Formula  Space group  Case  Method  Remark  Result
Ti2CrIr2CuGa2  P-4m2  ordered P-4m2 structure with 67% unlike-atom pairs  r²SCAN  -  average volume per atom 13.8 Å³ per atom
InGa6P4Sb3  Cm  uniaxial [010] strain of +0.5%  r2SCANh  -  theoretical band gap 0.85 eV
LuNi5  P6/mmm  uniaxial [0001] strain of +2%  r²SCAN  -  density of states N(E) averaged over approximately EF ± 0.2 eV 0.743 states/eV per atom; spin polarization near the Fermi level -53.39 %; largest atomic spin magnetic moment 0.467 Bohr magnetons
GaSbSe  Cm  at 4 GPa  HSE06  -  theoretical minimum direct energy gap 2.011 eV
Ir2CuAl  P4/mmm  -  RPA@PBEsol  doubtful: it includes the strain energy of another functional's geometry  formation energy -0.35 eV per atom
RhCo  Pm-3m  -  MACE-MPA-0 (machine-learned potential)  -  average volume per atom 13.0 Å³ per atom
HfV2WO10  P4  -  mBJ  -  589 nm reflectivity 17.18 %; RI at 589 nm 2.415; extinction coefficient at 589 nm 0.034; RI at 193 nm 1.748; extinction coefficient at 193 nm 1.089
Cd7Se5Te2  R3m  -  MACE-MPA-0 (machine-learned potential)  -  frequency of the lowest Γ-point optical mode (negative values denote imaginary frequencies) 17.17 cm^-1